Computed values

r2SCAN predicts that a (110)-oriented MgLa3Al2 surface (P4/mmm) (slab thickness = 7.9 Å) has a work function of 3.14 eV. PBEsol gives a (010)-oriented ZrMnP surface (Pnma) (slab thickness = 3.6 Å) a work function of 3.85 eV.